Calculated properties

When a vacancy of O in α-SnO in P4/nmm (charge 0, atom: O with 4 Sn at 2.22 to 2.24 Å, 2.7 Å from the defect) is calculated with r²SCAN (remark: the vacancy's electrons may be shared out unevenly), the ground-state partial charge on oxygen from Bader analysis is -1.32 e and the change in O Bader charge relative to the perfect crystal is 0.00 e. When an O atom (of a hydroxyl; neighbours Ga at 1.90 Å (which has 3 O), Ga at 2.02 Å (5 O); H at 0.976 Å; 0.98 Å from the defect) at an O vacancy holding two H (charge +2; as one H on metal and a hydroxyl; the missing O was bonded to 2 Ga and 2 Zn; nearest metals Ga at 1.8 Å, Zn at 2.6 Å, Zn at 2.9 Å, Ga at 3.0 Å and Zn at 3.1 Å) in amorphous Ga-Zn oxide (Ga:Zn = 1:1) is calculated with LAK on r2SCAN geometries (remark: such values missed their lab check; a learned potential made the glass), the ¹⁷O C_Q is 6.94 MHz and the asymmetry η_Q of the quadrupole coupling tensor is 0.78. We ran PBEsol + harmonic transition-state theory on rescaled r2SCAN geometries and vibrations on an additional C atom in a-WSi2 (mean over cells, no tunneling) (remark: not checked against measurements; a cell of the glass isn't fully settled; for H in metallic glasses such barriers are mostly above the measured ones; a learned potential made the glass; may be off by several orders of magnitude) and found that its lg(D/(m²·s⁻¹)) at 25 °C is -41.4, its lg(D/(m²·s⁻¹)) at 100 °C is -34.4 and its lg(D/(m²·s⁻¹)) at 400 °C is -21.9. We ran r2SCAN on r2SCAN+rVV10 geometries on the reaction Si-H + H2 → Si-H + H2 of one molecule with one Si-H bond in hydrogenated amorphous silicon nitride (a-SiN:H, 20 at.% H, Si44N62H26 supercell) (at one 1.47 Å bond picked for a low product, with the attacked Si bonded to 1 H and 3 N, and the leaving H to 1 Si) (remark: barely checked against measurements; the glass is a bond-switching model; other bonds change too; probably about 0.2 eV too low, to judge by coupled cluster on molecules) and found that its E_TS (vs. free gas + empty glass) is 2.52 eV and its activation energy relative to the molecule's lowest-energy state next to the bond is 2.58 eV. When the gas-phase dissociative electron attachment e⁻ + Ru(EtCp)Et(CO) → RuEt(CO) + EtCp⁻ is calculated with ωB97M-V//ωB97X-D3(BJ) (remark: not checked against measurements), the thermochemical threshold E_th(0 K) is 2.45 eV. When an O atom (bonded to 1 Ga and 3 Zn; 2.82 Å from the defect) at an O vacancy holding one H (charge -1; as H on metal; the missing O was bonded to 2 In and 2 Zn; nearest metals Zn at 2.1 Å, In at 2.2 Å, In at 2.3 Å, Zn at 2.3 Å and Ga at 3.4 Å) in underdense amorphous InGaZnO4 of density 5.24 g/cm³ is calculated with r²SCAN (remark: not checked against measurements; a learned potential made the glass; it may ionize in a larger cell; metals trap two of the electrons, and in HSE06 such forms are almost never as stable as charge +1; without the cell's charged background, about 0.2 eV higher per unit of positive charge; with the core hole its sign may differ), the initial-state O 1s core-level binding energy shift relative to the O average in the defect-free film is 0.04 eV and the initial-state ΔBE(O 1s) vs. the same atom without the defect is 0.03 eV. When tetrakis(dimethylamido)hafnium adsorbed on a full inhibitor layer of acetylacetone (enol) (bound by Hacac → C5H7O2* + ½ H2; 2.7 per nm²), less one molecule per cell, on clean Cu(111) surface (1.48 nm² cell) is calculated with r2SCAN+rVV10 (remark: not checked against measurements; the inhibitors move aside, over an unknown barrier), the adsorption energy for molecular (undissociated) adsorption, negative if favourable is -1.26 eV. When the He + Te system (two neutral atoms in free space) (lowest electronic state found, head-on collision, by centre-of-mass energy) is calculated with scalar-relativistic ωB97M-V (remark: not checked against measurements), the distance of closest approach r_0 at E = 1 eV is 2.057 angstrom, the distance of closest approach r_0 at E = 3 eV is 1.489 angstrom, the distance of closest approach r_0 at E = 10 eV is 1.178 angstrom, the distance of closest approach r_0 at E = 30 eV is 0.938 angstrom, the distance of closest approach r_0 at E = 100 eV is 0.685 angstrom and the distance of closest approach r_0 at E = 300 eV is 0.4653 angstrom. We ran r2SCAN+rVV10 on the band of the N-H stretch of weakly hydrogen-bonded NH bonded to two Si (one mode per cell) at the reacting site before the step N-H* + SiMe2(NMe2)2 → N-SiMe(NMe2)2* + CH4 on β-Si3N4(0001) covered with NH2 (6.0 nm⁻²) and NH (6.0 nm⁻²) (1.5 nm² cell) and found that its average length of the stretching bonds is 1.021 angstrom, its Cartesian force constant of the bonded pair projected onto the bond axis is 38.1 eV/Å² and its d_HB(H···N) is 2.24 angstrom. We ran optB88-vdW//rev-vdW-DF2 on the SiH3SiH2 adsorbate on a NiSi(111) slab with Ni/Si termination and 1.9 preadsorbed C5H5 per nm² (1.54 nm² cell) (remark: the same calculation in rev-vdW-DF2 missed its lab check on clean surfaces) and found that its reaction energy of formation from gaseous SiH4 and gaseous H2 is -1.16 eV. We ran r2SCAN+rVV10//rev-vdW-DF2 on the surface reaction Ta(CH3)(NH2)Cl2* → Ta(NH2)Cl2* + CH3* on the N termination of ε-phase TaN(10-11) (remark: the same calculation in rev-vdW-DF2 missed its lab check; the barrier may be too low, as DFT didn't follow the whole path) and found that its forward barrier E_a,fwd, referenced to the adsorbed reactant is 0.64 eV. When gaseous Fe(CO)4(NH3) (name: amminetetracarbonyliron) is calculated with r2SCAN-D4//ωB97X-D3(BJ) (remark: not checked against measurements), the electron affinity (vertical) is 0.63 eV and the vertical detachment energy of the anion (weakly bound fragments) is 3.28 eV. When the band of the rock of CH3 bonded to N (the 2nd highest in wavenumber of 6 such; one mode per cell) at the reacting site after the step O-H* + SiMe2(NMe2)2 → O-SiMe(NMe2)2* + CH4 on amorphous SiO2 with 4.1 OH per nm² (1.5 nm² cell) is calculated with rev-vdW-DF2 (remark: not checked against measurements; one small patch, and a learned potential made the glass; the product may have lower forms), the infrared intensity I_⊥ (per cell, field perpendicular to the surface plane) is 26 km/mol. When solid Nb(acac)(OEt)4 (molecular crystal, space group P21/c, 4 formula units per primitive cell, hypothetical packing copied from the Ta analogue) is calculated with PBE0-D4//rev-vdW-DF2 (remark: the same calculation in rev-vdW-DF2 missed its lab check on differences between like compounds), the E_sub (no ZPE or thermal corrections) is 110.3 kJ mol⁻¹, the latent heat of sublimation at 298 K, estimated by subtracting 2RT from the static energy is 105.3 kJ mol⁻¹ and the DFT-D4 dispersion term in the electronic sublimation energy is 109.1 kJ mol⁻¹. We ran HSE06 ΔSCF on r2SCAN geometries on In on Zn's site next to Mg on Zn's site in wurtzite ZnO in P63mc (charge +1, atom: Mg with 4 O at 1.94 to 1.99 Å, part of the defect) (remark: such values missed their lab check, which had only other elements; the frozen core may make Mg's shifts 10 to 20% too large) and found that its Mg 2p core-level binding energy shift relative to substitutional Mg on the Zn site in charge state 0 is 0.53 eV. When the reaction cyclo[C(CCH)CCHCHCHCH]* → cyclo[C(C)CCHCHCHCH]* + CH* on Mo(110) precovered with 10.7 O per nm² (1.12 nm² cell) is calculated with harmonic transition-state theory on r2SCAN+rVV10//rev-vdW-DF2 (remark: the same calculation in rev-vdW-DF2 missed its lab check on clean surfaces' barriers; the layer has a lower arrangement that the search missed; the barrier may be too high, as the path starts above the reactants' lowest state; the layer rearranges into a higher form than its reference, and a lower one may exist), the log10 of the reverse rate constant in s⁻¹ at 300 °C, per site at unit coverages is -1.4. We ran rev-vdW-DF2//r2SCAN+rVV10 on the etch step (*Si)3Si• + CF4(g) → (*Si)3SiF + CF3(g) (the dangling bond taking F from CF4) on Si(111), with one F on each top Si atom (1.15 nm² cell) (remark: not checked against measurements) and found that its pre-reaction adsorption energy, negative for a bound state is -0.13 eV, its energy of reaction between the separated reactants and the separated products is -0.17 eV, its reaction energy from the separated reactants to the adsorbed products, before desorption is -0.30 eV and its energy to desorb the gaseous product is 0.13 eV. We ran ωB97M-V/C-PCM//B3LYP-D4 on the aqueous cleavage of the Si-N bond of Si(NH2)(OH)2-NH2 (a cluster model of silicon nitride) by water (helped by H3PO4) (3 further explicit waters, etchant at 1 mol/L, associative path) (remark: this method missed its lab check; the change with temperature is unreliable; ωB97M-V's Si-N barriers are far below those from measured etch rates) and found that its per-bond log10 TST rate (rate in s⁻¹) for 1 M etchant at T = 80 °C is 9.9 and its per-bond log10 TST rate (rate in s⁻¹) for 1 M etchant at T = 160 °C is 8.8. We ran HISS on a single F-for-O substitution in an amorphous oxide with cation composition In:Ga:Zn = 3:1:2 (at an O site originally bonded to Zn at 1.96 Å, Zn at 2.05 Å, In at 2.11 Å, In at 2.31 Å) (remark: a learned potential made the glass; not checked against measurements; one site in one model) and found that its reaction energy for filling the oxygen vacancy with ½F2 (charge state 0 → +1, Fermi level at the CBM, negative if favorable) is -4.92 eV and its reaction energy for filling the oxygen vacancy with ½F2 (charge state +2 → +1, Fermi level at the CBM, negative if favorable) is -4.97 eV. We ran transition-state theory on r2SCAN+rVV10 on the reaction C6H6N* + H2 → aniline + H* at a full inhibitor layer of aniline (bound by aniline + OH* → C6H6N* + H2O; 4.5 per nm²) on a-Al2O3 slab with 7.2 surface OH per nm² (1.11 nm² cell, gas at 10 Pa) (remark: this method missed its lab check on layers' densities and losses; one patch of a glass that a learned potential made; the slab has a lower form) and found that its k_B T² d ln k/dT for the reaction from the adsorbed state at 250 °C is 1.72 eV, its log10 of the frequency factor for reaction of the adsorbed molecule in s⁻¹ at 250 °C is 11.7, its log10 of the rate constant from the adsorbed state in s⁻¹ at 250 °C is -4.8, its log10 of the backward rate constant (s⁻¹) at 250 °C is 7.7 and its log10 γ (γ = reaction probability per collision) at 250 °C is -19.0. We ran ωB97M-V/C-PCM//B3LYP-D4 on the aqueous cleavage of the Si-O bond of Si(OSiH3)2(SiH3)-OSiH3 (a cluster model of silicon's native oxide) by HF with H3O⁺ (3 further explicit waters, etchant at 1 mol/L, its parts already together, associative path) (remark: this method missed its lab check) and found that its ΔG‡ at 25 °C (maximum rise in G from the reactants or any prior minimum) is 72.8 kJ mol⁻¹ and its log10 k (Eyring, per bond, k in s⁻¹, 25 °C, 1 M preassociated etchant) is 0.0. We ran r²SCAN on D023 zirconium trialuminide (D023 structure) (remark: not checked against measurements) and found that its ħ²ω_p² (Drude, E ∥ a) is 23.5 eV² and its square of the intraband plasma energy along the c axis is 12.6 eV². We ran HSE on Mo_Pb in rhombohedral ordered PbZr0.5Ti0.5O3 in R3m (on the 3a site with 9 O neighbours at a mean 2.77 Å) and found that its distance between Mo and its nearest neighbor O in the +4 charge state is 1.66 angstrom, its displacement of Mo from the lattice site in charge state +4 is 1.06 angstrom, its distance between Mo and its nearest neighbor O in the +3 charge state is 1.65 angstrom, its displacement of Mo from the lattice site in charge state +3 is 0.97 angstrom, its distance between Mo and its nearest neighbor O in the +1 charge state is 1.97 angstrom and its displacement of Mo from the lattice site in charge state +1 is 0.74 angstrom. When Co(CH2CHCH)(CO)3 on Co/Si-terminated CoSi(100) in the presence of preadsorbed silicon (14.1 × 10¹⁴ atoms/cm²) (1.56 nm² cell) is calculated with r2SCAN+rVV10//rev-vdW-DF2 (remark: the same calculation in rev-vdW-DF2 missed its lab check on clean surfaces; the surface itself rearranges; an adsorbed state may be short-lived; the slab's lower magnetic state isn't used), the reaction energy to form it from solid cobalt and gaseous CH4, H2O and H2 is 9.24 eV and the change in adsorption energy relative to the clean surface (positive = weaker binding) is 1.19 eV. We ran GGA-PBEsol on polar orthorhombic (Pca21) Hf0.5Zr0.5O2 with Lu on 6.25% of the cation sites and Ta on 6.25% of the cation sites (stress-free, one quasi-random Hf14Zr14Lu2Ta2O64 cell) and found that its orientationally averaged static dielectric constant, clamped cell is 24.5, its static k value along the long a-axis at fixed strain is 21.6, its b-axis static k value at fixed strain is 27.3 and its static k value along the polar c axis at fixed strain is 24.6. When tetrakis(dimethylamido)hafnium adsorbed on bare WC(0001), ending in W (0.88 nm² cell) is calculated with r2SCAN+rVV10 (remark: not checked against measurements), the adsorption energy for molecular (undissociated) adsorption, negative if favourable is -3.99 eV. When B on Ti's site in rhombohedral BaTiO3 in R3m is calculated with HSE (remark: the host's gap is unsure; not checked against measurements), the (+2/+3) CTL above the VBM is 0.97 eV and the (+2/+3) CTL below the CBM is 3.32 eV. We ran PBEsol + Boltzmann transport with a constant mean free path on LuNi2Ge2 in I4/mmm (r2SCAN structure) (remark: the same calculation in r2SCAN missed its lab check; the mean Hall coefficient's sign depends on the scattering that is assumed) and found that its ordinary Hall coefficient R_0 at 295 K in a weak field parallel to a (negative for electron-like carriers) is 0.559 ×10⁻¹⁰ m³/C, its ordinary Hall coefficient R_0 in the low-field limit (T = 295 K, H ∥ c, negative for electrons) is -0.943 ×10⁻¹⁰ m³/C and its low-field ordinary Hall constant at 295 K, averaged over field directions (positive if hole-like) is 0.058 ×10⁻¹⁰ m³/C. When In2O3 (Ia-3) doped on In sites at an atomic ratio Sc/(Sc + In) = 6.25% (1.9×10²¹ cm⁻³) (periodic array of neutral dopants, site beside 6 O, at the undoped r2SCAN lattice, site symmetry 2, no spin-orbit coupling) is calculated with HSE06 on r2SCAN geometries (remark: not checked against measurements; another form is close in energy, and other methods may prefer it), the CB velocity ratio (doped/undoped, corrected for zone folding, at the E_F expected for 1 e⁻ per dopant) is 0.98, the unfolded conduction-band spectral weight at the Fermi level expected for one electron per dopant is 96 %, the relative Sc weight in conduction-band states at the one-electron-per-dopant filling level is 1.3 % and the site-projected conduction-band weight (replaced atom, before doping, at the level reached with one electron per dopant) is 3.2 %. We ran HISS on interstitial fluorine in amorphous indium gallium zinc oxide (In:Ga:Zn = 2:1:2) (mean over sites, Fermi level at the conduction band minimum, against ½F2) (remark: a learned potential made the glass; not checked against measurements) and found that its charged-state formation energy (q = -1) is -3.50 eV. We ran RPBE on A15 trimolybdenum silicide (remark: not checked against measurements) and found that its ρλ at constant λ is 9.81 ×10⁻¹⁶ Ω m². When aqueous [As(H2PO4)(OH)2] (trigonal pyramidal, singlet, ligand bound by 1 phosphoryl O, protonated at phosphoryl O ×2; ligand, in any protonation state: phosphate) is calculated with B3LYP-D4/C-PCM with 12 explicit outer waters, the avg. d(As–O_phosphoryl) is 1.907 angstrom, the average As–OH bond length is 1.792 angstrom, the number of solute–H···OH₂ hydrogen bonds to the outer waters is 3 and the number of hydrogen bonds donated to the solute by outer-shell water molecules is 5.